Mn4 cluster adsorbed on monolayer MoS2, putative global minimum, unreacted with the surface by DFT (PBEsol) (remark: the same calculation in r2SCAN+rVV10 missed its lab check; rests on an intact structure that is metastable against reacting with the surface; its magnetic state differs between methods) => energy released per atom when isolated adatoms aggregate into the cluster (positive if exothermic) 0.81 eV, reaction energy for cluster(N) → cluster(N−1) + isolated adatom, all adsorbed 0.94 eV
a 2-atom Co cluster on α-cristobalite SiO2(101) with 4.9 single silanols per nm², lowest form found, unreacted with the surface by r2SCAN+rVV10 (remark: this method missed its lab check) => energy released per atom when isolated adatoms aggregate into the cluster (positive if exothermic) 0.87 eV, reaction energy for cluster(N) → cluster(N−1) + isolated adatom, all adsorbed 1.75 eV, per-atom atomisation energy of the adsorbed cluster into gas-phase atoms, leaving the clean slab 1.71 eV
Sn_6/4H-SiC(0001) with each topmost Si atom capped by one H, putative global minimum, unreacted with the surface by r2SCAN+rVV10 (remark: this method missed its lab check) => energy released per atom when isolated adatoms aggregate into the cluster (positive if exothermic) 2.24 eV, reaction energy for cluster(N) → cluster(N−1) + isolated adatom, all adsorbed 3.12 eV, per-atom atomisation energy of the adsorbed cluster into gas-phase atoms, leaving the clean slab 2.75 eV, binding energy relative to separate adsorbed clusters of 4 and 2 atoms (positive if bound) 4.00 eV, binding energy relative to separate adsorbed clusters of 3 and 3 atoms (positive if bound) 4.58 eV
adsorbed Mg cluster of size n = 6 on Ti(0001), putative global minimum, unreacted with the surface by DFT (PBEsol) (remark: the same calculation in r2SCAN+rVV10 missed its lab check; a larger cell may hold a lower, longer shape; the program warned about an electronic state; the slab's magnetism may be an artefact) => energy released per atom when isolated adatoms aggregate into the cluster (positive if exothermic) 0.00 eV, reaction energy for cluster(N) → cluster(N−1) + isolated adatom, all adsorbed -0.01 eV, ΔE per atom relative to bulk metal -0.43 eV, per-atom atomisation energy of the adsorbed cluster into gas-phase atoms, leaving the clean slab 2.14 eV, binding energy relative to separate adsorbed clusters of 4 and 2 atoms (positive if bound) -0.11 eV, binding energy relative to separate adsorbed clusters of 3 and 3 atoms (positive if bound) -0.17 eV
adsorbed Re6 cluster on the basal plane of monolayer 1T-PtSe2, putative global minimum, unreacted with the surface by DFT (PBEsol) (remark: the same calculation in r2SCAN+rVV10 missed its lab check; rests on an intact structure that is metastable against reacting with the surface) => energy released per atom when isolated adatoms aggregate into the cluster (positive if exothermic) 2.98 eV, reaction energy for cluster(N) → cluster(N−1) + isolated adatom, all adsorbed 5.26 eV, ΔE per atom relative to bulk metal 2.79 eV, per-atom atomisation energy of the adsorbed cluster into gas-phase atoms, leaving the clean slab 6.00 eV, binding energy relative to separate adsorbed clusters of 3 and 3 atoms (positive if bound) 6.59 eV
a 6-atom Re cluster on bare β-Mo2N(001), lowest form found, unreacted with the surface by r2SCAN+rVV10 (remark: this method missed its lab check; a larger cell may hold a lower, longer shape; rests on an intact structure that is metastable against reacting with the surface; the slab's magnetism may be an artefact; a cluster reacted with the surface in this method) => energy released per atom when isolated adatoms aggregate into the cluster (positive if exothermic) 1.23 eV, reaction energy for cluster(N) → cluster(N−1) + isolated adatom, all adsorbed 1.38 eV, ΔE per atom relative to bulk metal 1.61 eV, per-atom atomisation energy of the adsorbed cluster into gas-phase atoms, leaving the clean slab 6.35 eV, binding energy relative to separate adsorbed clusters of 4 and 2 atoms (positive if bound) 3.10 eV, binding energy relative to separate adsorbed clusters of 3 and 3 atoms (positive if bound) 3.38 eV
adsorbed Fe cluster of size n = 5 on Cu(111), putative global minimum, unreacted with the surface by r2SCAN+rVV10 (remark: this method missed its lab check) => energy released per atom when isolated adatoms aggregate into the cluster (positive if exothermic) 0.65 eV, reaction energy for cluster(N) → cluster(N−1) + isolated adatom, all adsorbed 0.83 eV, ΔE per atom relative to bulk metal 1.22 eV, per-atom atomisation energy of the adsorbed cluster into gas-phase atoms, leaving the clean slab 3.67 eV, binding energy relative to separate adsorbed clusters of 3 and 2 atoms (positive if bound) 1.40 eV
zinc cluster (n = 3) on a bare MgO(100) substrate, putative global minimum, unreacted with the surface by rev-vdW-DF2 (remark: the same calculation in r2SCAN+rVV10 missed its lab check) => energy released per atom when isolated adatoms aggregate into the cluster (positive if exothermic) 0.09 eV, reaction energy for cluster(N) → cluster(N−1) + isolated adatom, all adsorbed 0.22 eV, ΔE per atom relative to bulk metal 0.85 eV, per-atom atomisation energy of the adsorbed cluster into gas-phase atoms, leaving the clean slab 0.25 eV
a 5-atom Fe cluster on bare Si(100), with buckled dimers (p(2×2)), lowest form found, unreacted with the surface by rev-vdW-DF2 (remark: the same calculation in r2SCAN+rVV10 missed its lab check; an atom lies within the surface; includes the cost of raising sunken adatoms to the surface; the intact adatom is only metastable; rests on an intact structure that is metastable against reacting with the surface; the flat form isn't level) => energy released per atom when isolated adatoms aggregate into the cluster (positive if exothermic) 0.35 eV
a 3-atom Cu cluster on bare IrO2(110), lowest form found, unreacted with the surface by r2SCAN+rVV10 (remark: this method missed its lab check; may include a change of the surface itself; the thin slab distorts) => energy released per atom when isolated adatoms aggregate into the cluster (positive if exothermic) 0.38 eV, reaction energy for cluster(N) → cluster(N−1) + isolated adatom, all adsorbed 0.25 eV
supported 3-atom Ta cluster on adsorbate-free C54-TiSi2(001), lowest-energy configuration found, surface reaction allowed by RPBE (remark: the same calculation in r2SCAN+rVV10 missed its lab check; may include a change of the surface itself; it reacts with the surface, and a lower structure may well be missing; the thin slab distorts; the surface is metastable, as it has a lower form) => energy released per atom when isolated adatoms aggregate into the cluster (positive if exothermic) -0.64 eV, ΔE per atom relative to bulk metal 0.05 eV, per-atom atomisation energy of the adsorbed cluster into gas-phase atoms, leaving the clean slab 7.42 eV
bismuth cluster (n = 3) on a bare GaN(10-10) substrate, putative global minimum, unreacted with the surface by r2SCAN+rVV10 (remark: this method missed its lab check) => energy released per atom when isolated adatoms aggregate into the cluster (positive if exothermic) 0.59 eV, reaction energy for cluster(N) → cluster(N−1) + isolated adatom, all adsorbed 0.44 eV, per-atom atomisation energy of the adsorbed cluster into gas-phase atoms, leaving the clean slab 2.68 eV
Nb_5 on tetragonal W2N (β-Mo2N type), clean (001) surface, putative global minimum, unreacted with the surface by r2SCAN+rVV10 (remark: this method missed its lab check; rests on an intact structure that is metastable against reacting with the surface; the slab's magnetism may be an artefact; the surface is metastable, as it has a lower form) => energy released per atom when isolated adatoms aggregate into the cluster (positive if exothermic) 0.68 eV, ΔE per atom relative to bulk metal 0.45 eV, per-atom atomisation energy of the adsorbed cluster into gas-phase atoms, leaving the clean slab 6.31 eV, binding energy relative to separate adsorbed clusters of 3 and 2 atoms (positive if bound) 1.69 eV
a 5-atom W cluster on bare NiAl(110), lowest form found, unreacted with the surface by RPBE (remark: the same calculation in r2SCAN+rVV10 missed its lab check; rests on an intact structure that is metastable against reacting with the surface) => energy released per atom when isolated adatoms aggregate into the cluster (positive if exothermic) 1.82 eV, reaction energy for cluster(N) → cluster(N−1) + isolated adatom, all adsorbed 1.86 eV, ΔE per atom relative to bulk metal 2.11 eV, per-atom atomisation energy of the adsorbed cluster into gas-phase atoms, leaving the clean slab 5.55 eV, binding energy relative to separate adsorbed clusters of 3 and 2 atoms (positive if bound) 2.68 eV
supported Co_2 cluster on NH2- and NH-covered β-Si3N4(10-10) (4.5 and 4.5 per nm², respectively), putative global minimum, unreacted with the surface by HSE06+D3(BJ)//r2SCAN+rVV10 (remark: the same calculation in r2SCAN+rVV10 missed its lab check; may include a change of the surface itself) => energy released per atom when isolated adatoms aggregate into the cluster (positive if exothermic) 0.58 eV, reaction energy for cluster(N) → cluster(N−1) + isolated adatom, all adsorbed 1.16 eV, per-atom atomisation energy of the adsorbed cluster into gas-phase atoms, leaving the clean slab 1.65 eV
a 3-atom Cu cluster on bare monoclinic WO3(001), lowest form found, unreacted with the surface by DFT (PBEsol) (remark: the same calculation in r2SCAN+rVV10 missed its lab check) => energy released per atom when isolated adatoms aggregate into the cluster (positive if exothermic) -0.44 eV, reaction energy for cluster(N) → cluster(N−1) + isolated adatom, all adsorbed -0.47 eV, ΔE per atom relative to bulk metal 0.98 eV, per-atom atomisation energy of the adsorbed cluster into gas-phase atoms, leaving the clean slab 3.10 eV
a 6-atom Re cluster on θ-TaN(0001), with a full layer of NH in the places of the next N, lowest form found, unreacted with the surface by r2SCAN+rVV10 (remark: this method missed its lab check; a lower flat form between the capping groups may have been missed; rests on an intact structure that is metastable against reacting with the surface; the program warned about an electronic state; the slab's magnetism may be an artefact; a cluster changed between flat and heaped in this method; an idealized termination) => energy released per atom when isolated adatoms aggregate into the cluster (positive if exothermic) 1.58 eV, reaction energy for cluster(N) → cluster(N−1) + isolated adatom, all adsorbed 2.78 eV, ΔE per atom relative to bulk metal 3.12 eV, per-atom atomisation energy of the adsorbed cluster into gas-phase atoms, leaving the clean slab 4.84 eV, binding energy relative to separate adsorbed clusters of 4 and 2 atoms (positive if bound) 3.60 eV, binding energy relative to separate adsorbed clusters of 3 and 3 atoms (positive if bound) 1.55 eV
magnesium cluster (n = 3) on a bare AlN(10-10) substrate, putative global minimum, unreacted with the surface by r2SCAN+rVV10 (remark: this method missed its lab check) => energy released per atom when isolated adatoms aggregate into the cluster (positive if exothermic) 0.06 eV, ΔE per atom relative to bulk metal 0.22 eV, per-atom atomisation energy of the adsorbed cluster into gas-phase atoms, leaving the clean slab 1.60 eV
a 4-atom Ir cluster on monolayer h-BN, lowest form found, unreacted with the surface by rev-vdW-DF2 (remark: the same calculation in r2SCAN+rVV10 missed its lab check) => energy released per atom when isolated adatoms aggregate into the cluster (positive if exothermic) 2.83 eV
Fe5 cluster adsorbed on monolayer MoTe2, putative global minimum, unreacted with the surface by DFT (PBEsol) (remark: the same calculation in r2SCAN+rVV10 missed its lab check; an atom lies within the surface; includes the cost of raising sunken adatoms to the surface) => energy released per atom when isolated adatoms aggregate into the cluster (positive if exothermic) -0.84 eV
Mg_6/m-HfO2(-111) (clean surface), putative global minimum, unreacted with the surface by r2SCAN+rVV10 (remark: this method missed its lab check; a larger cell may hold a lower, longer shape; rests on an intact structure that is metastable against reacting with the surface) => energy released per atom when isolated adatoms aggregate into the cluster (positive if exothermic) 0.31 eV, reaction energy for cluster(N) → cluster(N−1) + isolated adatom, all adsorbed 0.38 eV
Zn_3 on F-terminated TiN(111), F filling every site of the next N layer, putative global minimum, unreacted with the surface by r2SCAN+rVV10 (remark: this method missed its lab check; an idealized termination) => energy released per atom when isolated adatoms aggregate into the cluster (positive if exothermic) 0.18 eV, reaction energy for cluster(N) → cluster(N−1) + isolated adatom, all adsorbed 0.43 eV, ΔE per atom relative to bulk metal 1.39 eV, per-atom atomisation energy of the adsorbed cluster into gas-phase atoms, leaving the clean slab 0.29 eV
a 6-atom Sn cluster on monolayer 1T-SnS2, lowest form found, unreacted with the surface by r2SCAN+rVV10 (remark: this method missed its lab check) => energy released per atom when isolated adatoms aggregate into the cluster (positive if exothermic) 0.49 eV, reaction energy for cluster(N) → cluster(N−1) + isolated adatom, all adsorbed 0.92 eV, per-atom atomisation energy of the adsorbed cluster into gas-phase atoms, leaving the clean slab 2.81 eV, binding energy relative to separate adsorbed clusters of 4 and 2 atoms (positive if bound) 1.01 eV, binding energy relative to separate adsorbed clusters of 3 and 3 atoms (positive if bound) 1.27 eV
palladium cluster (n = 5) on a bare TaC(100) substrate, putative global minimum, unreacted with the surface by DFT (PBEsol) (remark: the same calculation in r2SCAN+rVV10 missed its lab check) => energy released per atom when isolated adatoms aggregate into the cluster (positive if exothermic) 0.52 eV, reaction energy for cluster(N) → cluster(N−1) + isolated adatom, all adsorbed 0.53 eV, ΔE per atom relative to bulk metal 0.21 eV, per-atom atomisation energy of the adsorbed cluster into gas-phase atoms, leaving the clean slab 4.23 eV, binding energy relative to separate adsorbed clusters of 3 and 2 atoms (positive if bound) 0.77 eV